First-principles data

Calculations on the C40 chromium disilicide(10-11) surface (2 Si termination above Si, from the bulk band edges) with HSE06 hybrid DFT yield an EA of 3.64 eV. With r²SCAN+rVV10, we obtain for the NdKGeS₄(001) surface in P2₁, no. 4 (K termination above S, from the bulk band edges) (remark: 4f levels left out) an EA of 1.81 eV. With r2SCAN meta-GGA, we obtain for the Ru₃Zr₂Sb₂(01-12) surface in R3m, no. 160 (Ru termination above 2 Zr, from the bulk band edges) an EA of 2.93 eV. Calculations on the Ni₃Ba₂O₈(110) surface in C2/m, no. 12 (O termination above O and Ba, from the bulk band edges) with HSE06 hybrid DFT yield an EA of 2.75 eV.